Calculated properties

| Formula | Space group | System | Theory | Remark | Result |
|---|---|---|---|---|---|
| SiH3N(CH3)2* dissociation into SiH2N(CH3)2* and H* on Si-terminated NiSi2(111) with 8.7 preadsorbed Cl atoms per nm² | - | slab cell with a surface area of 1.15 nm² | rev-vdW-DF2 | this method missed its lab check on clean surfaces' barriers; the surface itself rearranges; the layer rearranges into a higher form than its reference, and a lower one may exist | forward barrier Ea,fwd, referenced to the adsorbed reactant 1.34 eV; transition-state energy referenced to the vapor-phase reactant 0.95 eV |
| monoclinic HfO2 | P21/c | La on Hf's site next to interstitial Li, charge +2, spin 1, about C1 symmetry, nucleus: O with 3 Hf at 2.11 to 2.26 Å, 1 O at 2.22 Å and 1 Li at 2.26 Å, 2.22 Å from the atom with the most spin | hybrid DFT (HSE06) | - | smallest-magnitude principal value of the ¹⁷O hyperfine tensor 1.55 MHz; ¹⁷O A-tensor eigenvalue of intermediate magnitude 2.01 MHz; ¹⁷O principal hyperfine coupling constant (largest in magnitude) -99.9 MHz; core-polarisation term of the isotropic ¹⁷O HFCC 29.0 MHz |
| CaF2 | Fm-3m, #225 | pair made of Na at the Ca position and Na at the Ca position, charge-state-specific ground-state geometry | hybrid DFT (HSE06) | the spin is unsure; not checked against measurements | transition level ε(0/+) measured from the VBM 0.70 eV; pressure coefficient of the (+1/0) transition level relative to the valence band maximum -16 meV/GPa; pressure coefficient of the (+1/0) transition level relative to the conduction band, as depth below the CBM 92 meV/GPa |
| bare Mo(110) slab | - | one impact of a neutral 75 eV Ar atom, θi = 0° from the normal, aim point 0.1 Å off the topmost Mo, impact parameter b = 0.10 Å (top Mo) and 1.47 Å (Mo, 2.1 Å deep), T_slab = 0 K, at peak projectile force F_max | RPBE on r2SCAN geometries | not checked against measurements; one trajectory, not a mean | potential energy referenced to the undisturbed surface and a distant projectile 54.78 eV |
| gaseous InMe(NHtBu) | - | name: (tert-butylamido)(methyl)indium | binary-encounter-Bethe (BEB) theory on G0W0 levels//ωB97X-D3(BJ) | not checked against measurements | total electron impact ionisation cross-section at 8 eV 0.148 Å²; total electron impact ionisation cross-section at 10 eV 0.836 Å²; total electron impact ionisation cross-section at 12 eV 1.73 Å²; total electron impact ionisation cross-section at 15 eV 4.12 Å²; total electron impact ionisation cross-section at 20 eV 9.13 Å²; total electron impact ionisation cross-section at 30 eV 16.1 Å² |
| NH2- and NH-covered beta-phase Si3N4(0001) (6.0 and 6.0 per nm², respectively) | - | O atom (in C6H14O3V; bonded to V) of the adsorbed product of the step N-H* + VO(OiPr)3 → N-VO(OiPr)2* + iPrOH, areal coverage of 0.67 per square nanometer | HSE06 ΔSCF on r2SCAN+rVV10 geometries | its lab check passed, but had no case like this; the product may have lower forms; less sure, as electrons probably drifted into a level that the hole pulls down | O 1s core-level binding energy (CLBE, from the surface's pre-adsorption vacuum level, aligned to one measured peak) 534.95 eV |
| amorphous In-Ga-O with In:Ga = 1:2 | - | O atom (bonded to 2 In and 2 Ga; 2.92 Å from the defect) at interstitial H (charge -1; as H on metal; nearest metals Ga at 1.6 Å, In at 2.5 Å, Ga at 2.7 Å, Ga at 2.8 Å and In at 3.5 Å) | DFT (r2SCAN) | such values missed their lab check; a learned potential made the glass; usually not the lowest form at this charge; includes a lasting rearrangement of the glass | ¹⁷O NMR quadrupolar coupling parameter C_Q 3.84 MHz; quadrupole asymmetry parameter η 0.38 |
| vitreous La2Si2O7 | - | reaction La-O + H2S → La-SH + H-O of one molecule with one La-O bond, for one 2.43 Å bond chosen as representative, with 6 O around the La under attack and 1 Si plus 2 La around the leaving O, at 116° and 136° to the bond | transition-state theory on r2SCAN+rVV10 | not checked against measurements; a learned potential made the glass; other bonds change too; the search is unsure in glasses with a metal; rough, as the saddle's unstable mode wasn't resolved; the attacked bond doesn't fully break; a higher saddle may lie on the way; no tunnelling or back reaction | base-10 logarithm of the unimolecular rate constant in s⁻¹ for reaction of the pre-reactive complex at 400 °C 8.0; log₁₀ of the pseudo-first-order rate constant per bond in s⁻¹, in equilibrium with gas at 1 bar and 400 °C -6.7; base-10 logarithm of the unimolecular rate constant in s⁻¹ for reaction of the pre-reactive complex at 900 °C 10.0; log₁₀ of the pseudo-first-order rate constant per bond in s⁻¹, in equilibrium with gas at 1 bar and 900 °C -1.9 |
| CrO2Cl2 + NH3 → Cr(NH2O)(OH)Cl2 (addition, gas phase) | - | - | ωB97X-D3(BJ) | - | relative entropy of the step-1-of-2 transition state with respect to the separated reactants at 298 K and 1 bar, triplet pathway -117.6 J/(mol K); ΔZPE‡ of step 1 of 2, triplet, vs. separated reactants 2.8 kJ/mol |
| layered hexagonal (held flat) GaN with Zn on 16.7% of the cation sites and Ge on 16.7% of the cation sites | - | stress-free, one quasi-random Ga32Zn8Ge8N48 cell | r2SCAN+rVV10 | - | CN_eff(N) 3.5; average bond length of N 1.938 angstrom |
| otherwise H-saturated Si(110) | - | reaction F* + H* → HF(g) (recombinative desorption) at two top atoms that face each other across a trough (Si-F and Ge-H), in-plane supercell area 1.25 nm² | HSE06-D3(BJ)//r2SCAN+rVV10 | r2SCAN+rVV10 missed its lab check on barriers; the saddle may be that of another motion | activation energy 2.78 eV; activation energy of the reverse reaction starting from the adsorbed products 0.00 eV; effective energy barrier including the desorption step (largest climb from any state to any later state) 2.90 eV |
| MFM capacitor of tetragonal (P4mm) PbZr0.5Ti0.5O3 (001) with its TiN(001) top and bottom electrodes shorted | - | 17 cation planes thick, ending in (Zr,Ti)O2, ordered alloy, rock-salt TiN strained to fit the film, abrupt single-domain model | LDA on r2SCAN+rVV10 geometries | the same calculation in r2SCAN+rVV10 missed its lab check; the electrode is strained by up to 5.5%; carriers spilled into the film in r2SCAN+rVV10, so barriers and fields reflect a pinned band edge, not the interface; includes any change in the interface's bonding | electron barrier with polarization pointing away from the electrode minus that with it pointing toward the electrode 0.52 eV |
| α-cristobalite SiO2(101) with a single-silanol surface concentration of 4.9 × 10¹⁴ cm⁻² | - | reaction O-SiH2Me* + NH3 → O-SiHMe(NH2)* + H2 (co-reactant's ligand exchange; following O-H* + SiH3Me → O-SiH2Me* + H2; the grafted Si is bonded to one O of the surface), A_cell = 1.63 nm² | r2SCAN+rVV10 | - | d_Si–N (newly formed bond, final state) 1.74 angstrom; d_H–O (newly formed bond, final state) 1.00 angstrom |
| Mg-doped 3C-SiC (F-43m) with 3.12% of the Si sites substituted (1.5×10²¹ cm⁻³) | - | neutral dopants in a periodic supercell, undoped r2SCAN lattice parameters, without SOC | TASK on r2SCAN geometries | not checked against measurements; its carriers are neither clearly free nor bound; the valence band edge is ill-defined | calculated mean energy of the second-lowest minority-spin impurity band in the gap above the valence band edge 0.50 eV; calculated band bottom of the second-lowest minority spin impurity band in the band gap above the valence band maximum 0.42 eV; calculated E_top − E_VBM of the second-lowest minority-spin impurity band in the gap 0.58 eV; occupation fraction of the 2nd-lowest minority-spin gap-state band 3 %; share of the second-lowest minority-spin impurity band in the gap residing on Mg 4 %; projection of the second-lowest minority-spin in-gap impurity band onto the atoms adjacent to Mg 42 % |
| rutile GeO2 | P42/mnm, #136 | Os at the Ge position, charge +1, spin 3/2, about D2h symmetry, nucleus: Ge with 6 O at 1.84 to 1.91 Å, 2.94 Å from the atom with the most spin, mean of 2 alike | r2SCAN on HSE06 geometries | the ground state is unsure; the isotropic part lacks core polarization | isotropic ⁷³Ge hyperfine constant -12.1 MHz; ⁷³Ge dipolar hyperfine constant T (A∥ = a_iso + 2T) -0.41 MHz |
| decomposition of surface-bound CH3N(CH2)NH to surface-bound CH3N(CH)NH and hydrogen adatom on Pt(111) | - | - | harmonic transition-state theory on optB88-vdW//rev-vdW-DF2 | the same calculation in rev-vdW-DF2 missed its lab check on barriers | log10 of the forward rate constant in s⁻¹ at 200 °C 9.3; log10 of the forward rate constant in s⁻¹ at 300 °C 10.3; log10 of the forward rate constant in s⁻¹ at 400 °C 11.0; 300 °C reverse rate constant per site at unit coverages, log10(k/s⁻¹) 8.1 |
| a-In–Ga–Zn–O with cation ratio In:Ga:Zn = 2:1:3 | - | O atom (of a hydroxyl; neighbours In at 2.16 Å (which has 6 O), In at 2.20 Å (6 O), In at 2.36 Å (6 O); H at 0.975 Å; 0.98 Å from the defect) at interstitial H (charge +1; as a hydroxyl; nearest metals In at 2.5 Å, Zn at 2.6 Å, In at 2.6 Å, Zn at 2.7 Å and Zn at 2.8 Å), 1 eV broadening applied, energy calibrant: measured ZnO peak | LAK with a full core hole on r2SCAN geometries | such values missed their lab check; a learned potential made the glass | photon energy at which the O K-edge absorption cross section first reaches 0.25 Mb 533.58 eV; O K-edge XAS intensity-weighted average energy (IWAE, 528–548 eV) 539.26 eV; E_peak (O K-edge XAS, peak 1 of 3) 535.7 eV; photon energy of O K-edge absorption peak 2 of 3 537.7 eV; energy of the 3rd of 3 peaks in the O K-edge XAS spectrum 540.5 eV |
| monolayer TiOF2 (NbOI2 type) | - | high-symmetry nonpolar form, relaxed lattice | r2SCAN+rVV10 | not checked against measurements; the polar form is unstable | E_rel (reference: polar structure) 114.29 meV per 8-atom cell |
| one Ca atom on free-standing pristine monolayer GaS | - | where it lands | r2SCAN+rVV10 | this method missed its lab check | out-of-plane distance from the center plane of the sheet 3.99 angstrom |
| α-Al2O3 | R-3c | interstitial Pt, charge +1, spin 1/2, about C1 symmetry, nucleus: Al with 6 O at 1.84 to 2.01 Å, 4.0 Å from the atom with the most spin | PBEsol on HSE06 geometries | the isotropic part lacks core polarization | a_iso(²⁷Al) 17.0 MHz; ²⁷Al anisotropic hyperfine constant b (A∥ = a + 2b) 1.57 MHz |
| TiN | Fm-3m, #225 | Nb at the Ti position | RPBE on r2SCAN geometries | not checked against measurements | defect formation energy of dissolved Nb, chemical potentials fixed by bulk Nb and bulk Ti 1.46 eV |
| monoclinic ZrO2 | P21/c | N on O's site next to Ta on Zr's site, charge -1, spin 1/2, on the O site with 4 Zr at a mean 2.21 Å, about C1 symmetry, nucleus: O with 1 Ta at 2.13 Å and 3 Zr at 2.19 to 2.28 Å, 2.13 Å from the atom with the most spin | hybrid DFT (HSE06) | - | ¹⁷O A_iso 1.44 MHz; anisotropic ¹⁷O hyperfine coupling constant b (A∥ = a + 2b) -4.76 MHz; electric quadrupole interaction constant eQV_zz/h of O-17 -1.07 MHz; η 0.34; net spin within the atom's Voronoi cell 0.051 electrons; site-projected net spin of p character (PAW sphere) 0.011 electrons |
| aqueous conversion of [Hf(C2H5O2)(OH)5]²⁻ (octahedral, singlet, ligand bound by 1 alcohol O, protonated at alcohol O) to [Hf(C2H4O2)(OH)4]²⁻ (octahedral, singlet, ligand bound by 2 alcohol O) | - | balanced by liquid water; ligand, in any protonation state: ethylene glycol | ωB97M-V/SMD//B3LYP-D4 with no outer waters | not checked against measurements | standard Gibbs energy difference (products − reactants) at 25 °C -5.1 kJ/mol |
| hexagonal La2O3 | - | pair made of Si at the La position and H at an interstitial site, charge -2, C1 symmetry, local vibrational mode: the 5th highest of 5, mainly a stretch of O-Si | DFT (r2SCAN) | the structure may be metastable in r2SCAN | squared amplitude of the normalised mass-weighted eigenvector on one O atom at a distance of 1.72 Å from the defect Si 0.54; kinetic energy distribution (KED) fraction for the Si atom in the defect 0.37; inclination to the c axis of the motion of the silicon atom in the defect 63 deg |